Relaxed structures from a DFT study of Zn at the Σ3 (112)[1-10] symmetric tilt grain boundary in fcc Ir

They can include metastable forms and reference structures, such as a clean host or a free molecule. Learned potentials proposed many of the starting structures, and made any amorphous part.

A bicrystal and its third vector (Ir127Zn), relaxed in r2SCAN:
128
Lattice="5.4376 6.6597 0.0006 -5.4376 6.6597 0.0006 0 0.0024 25.5569" pbc="T T T"
Ir -0.683 1.608 0.541
Ir -3.399 8.262 0.539
Ir -0.682 8.262 0.539
Ir 2.039 8.267 0.541
Ir -4.764 6.098 1.372
Ir -2.041 6.097 1.375
Ir 0.682 6.098 1.373
Ir 3.397 6.096 1.374
Ir -0.68 3.861 2.022
Ir 2.039 3.859 2.002
Ir -0.683 10.519 2.002
Ir 2.036 10.521 2.023
Ir 0.678 1.66 2.839
Ir -2.041 8.325 2.844
Ir 0.678 8.32 2.839
Ir 3.397 8.32 2.845
Ir -3.403 6.1 3.694
Ir -0.679 6.1 3.694
Ir 2.038 6.096 3.703
Ir 4.755 6.096 3.702
Ir -2.041 3.888 4.395
Ir 0.673 3.879 4.386
Ir -2.041 10.538 4.396
Ir 0.682 10.538 4.386
Ir -0.68 1.668 5.218
Ir -3.397 8.329 5.215
Ir -0.685 8.329 5.214
Ir 2.036 8.328 5.219
Ir -4.761 6.115 6.04
Ir -2.041 6.107 6.029
Ir 0.679 6.115 6.04
Ir 3.397 6.098 6.05
Ir -0.68 3.882 6.741
Ir 2.025 3.874 6.744
Ir -0.669 10.534 6.744
Ir 2.035 10.542 6.742
Ir 0.688 1.678 7.564
Ir -2.041 8.325 7.564
Ir 0.667 8.338 7.564
Ir 3.396 8.317 7.567
Ir -3.403 6.117 8.386
Ir -0.68 6.117 8.386
Ir 2.036 6.115 8.395
Ir 4.757 6.115 8.394
Ir -2.041 3.896 9.083
Ir 0.648 3.901 9.083
Zn -2.041 10.552 9.075
Ir 0.707 10.56 9.083
Ir -0.683 1.67 9.942
Ir -3.405 8.32 9.938
Ir -0.678 8.32 9.937
Ir 2.038 8.33 9.942
Ir -4.767 6.13 10.764
Ir -2.041 6.134 10.764
Ir 0.685 6.13 10.764
Ir 3.396 6.148 10.781
Ir -0.677 3.89 11.409
Ir 2.043 3.907 11.389
Ir 2.032 10.55 11.41
Ir -0.688 10.567 11.389
Ir 0.677 1.728 12.237
Ir -2.041 8.395 12.227
Ir 0.677 8.388 12.237
Ir 3.396 8.392 12.238
Ir -2.041 5.064 13.311
Ir 0.68 5.062 13.309
Ir 3.396 5.064 13.304
Ir 0.675 11.721 13.309
Ir -3.403 7.225 14.147
Ir -0.68 7.225 14.146
Ir 2.04 7.231 14.154
Ir 4.753 7.231 14.154
Ir -2.041 2.807 14.778
Ir 0.679 2.807 14.783
Ir -2.041 9.465 14.78
Ir 0.676 9.466 14.783
Ir -3.401 5.003 15.612
Ir -0.681 5.003 15.612
Ir 2.037 5.001 15.613
Ir -0.682 11.66 15.613
Ir -4.759 7.229 16.473
Ir -2.041 7.227 16.473
Ir 0.677 7.229 16.472
Ir 3.396 7.227 16.474
Ir -0.682 2.787 17.164
Ir 2.038 2.785 17.163
Ir -0.683 9.445 17.163
Ir 2.037 9.447 17.165
Ir -2.041 4.997 17.99
Ir 0.678 4.997 17.989
Ir 3.396 4.998 17.988
Ir 0.678 11.657 17.989
Ir -3.401 7.213 18.812
Ir -0.681 7.213 18.811
Ir 2.037 7.213 18.811
Ir 4.756 7.213 18.811
Ir -2.041 2.788 19.518
Ir 0.678 2.786 19.519
Ir -2.041 9.447 19.519
Ir 0.678 9.446 19.519
Ir -3.401 5.002 20.338
Ir -0.681 5.002 20.338
Ir 2.037 5.002 20.339
Ir -0.682 11.662 20.339
Ir -4.759 7.214 21.166
Ir -2.041 7.213 21.166
Ir 0.677 7.214 21.166
Ir 3.397 7.213 21.166
Ir -0.681 2.771 21.856
Ir 2.037 2.772 21.857
Ir -0.681 9.431 21.857
Ir 2.037 9.431 21.856
Ir -2.041 4.996 22.715
Ir 0.677 4.998 22.714
Ir 3.397 4.997 22.713
Ir 0.679 11.657 22.714
Ir -3.4 7.194 23.55
Ir -0.682 7.194 23.549
Ir 2.038 7.195 23.549
Ir 4.756 7.195 23.549
Ir -2.041 2.772 24.182
Ir 0.678 2.772 24.181
Ir -2.041 9.433 24.181
Ir 0.678 9.431 24.181
Ir -3.401 4.939 25.017
Ir -0.681 4.939 25.017
Ir 2.038 4.939 25.015
Ir -0.682 11.599 25.015

A bicrystal and its third vector (Ir63Zn), relaxed in r2SCAN:
64
Lattice="5.4376 0 -0.0001 2.7188 6.6597 0.0017 -0.0006 0.0067 25.5446" pbc="T T T"
Ir 2.04 1.606 0.544
Ir 4.759 1.606 0.544
Ir 3.399 6.101 1.374
Ir 6.118 6.096 1.374
Ir 2.043 3.86 2.019
Ir 4.756 3.86 2.019
Ir 0.68 1.662 2.847
Ir 3.399 1.661 2.846
Ir 4.76 6.099 3.697
Ir 7.476 6.099 3.697
Ir 3.399 3.889 4.395
Ir 6.118 3.876 4.389
Ir 2.041 1.669 5.222
Ir 4.757 1.669 5.222
Ir 3.399 6.104 6.04
Ir 6.118 6.107 6.046
Ir 2.04 3.879 6.742
Ir 4.759 3.879 6.742
Ir 3.399 1.681 7.571
Ir 6.118 1.676 7.571
Ir 4.754 6.117 8.385
Ir 7.482 6.117 8.384
Ir 3.399 3.897 9.085
Zn 6.118 3.9 9.079
Ir 2.049 1.658 9.938
Ir 4.75 1.658 9.938
Ir 3.399 6.112 10.742
Ir 6.118 6.15 10.77
Ir 2.024 3.895 11.4
Ir 4.774 3.895 11.4
Ir 3.399 1.725 12.232
Ir 6.117 1.736 12.22
Ir 3.398 5.071 13.292
Ir 6.117 5.079 13.299
Ir 2.034 0.577 14.144
Ir 4.762 0.577 14.144
Ir 3.397 2.817 14.774
Ir 6.116 2.819 14.77
Ir 4.757 5.011 15.603
Ir 7.476 5.011 15.603
Ir 0.679 0.576 16.464
Ir 3.398 0.579 16.464
Ir 2.037 2.796 17.154
Ir 4.758 2.796 17.154
Ir 3.398 5.006 17.978
Ir 6.117 5.008 17.98
Ir 2.039 0.563 18.803
Ir 4.756 0.563 18.803
Ir 3.398 2.797 19.509
Ir 6.117 2.796 19.51
Ir 4.757 5.012 20.328
Ir 7.477 5.012 20.328
Ir 0.679 0.564 21.155
Ir 3.398 0.563 21.158
Ir 2.039 2.781 21.848
Ir 4.757 2.781 21.848
Ir 3.398 5.008 22.704
Ir 6.117 5.006 22.705
Ir 2.039 0.544 23.539
Ir 4.757 0.544 23.539
Ir 3.398 2.783 24.174
Ir 6.117 2.781 24.172
Ir 2.038 4.949 25.007
Ir 4.758 4.949 25.007

A bicrystal and its third vector (Ir31Zn), relaxed in r2SCAN:
32
Lattice="2.7188 0 -0.0001 0 6.6597 0.0022 -0.0007 0.0084 25.5065" pbc="T T T"
Ir 2.037 1.605 0.548
Ir 0.677 6.098 1.375
Ir 2.037 3.859 2.033
Ir 0.677 1.657 2.85
Ir 2.037 6.098 3.698
Ir 0.677 3.883 4.396
Ir 2.037 1.666 5.223
Ir 0.677 6.099 6.054
Ir 2.037 3.877 6.736
Ir 0.677 1.68 7.568
Ir 2.037 6.114 8.384
Zn 0.677 3.907 9.065
Ir 2.036 1.652 9.932
Ir 0.677 6.169 10.763
Ir 2.037 3.915 11.355
Ir 0.677 1.755 12.204
Ir 0.677 5.08 13.251
Ir 2.036 0.58 14.111
Ir 0.677 2.823 14.741
Ir 2.036 5.011 15.568
Ir 0.677 0.578 16.429
Ir 2.036 2.796 17.122
Ir 0.677 5.009 17.944
Ir 2.036 0.564 18.769
Ir 0.677 2.798 19.477
Ir 2.036 5.012 20.291
Ir 0.677 0.564 21.124
Ir 2.036 2.783 21.814
Ir 0.676 5.008 22.669
Ir 2.036 0.545 23.504
Ir 0.676 2.784 24.14
Ir 2.035 4.95 24.974
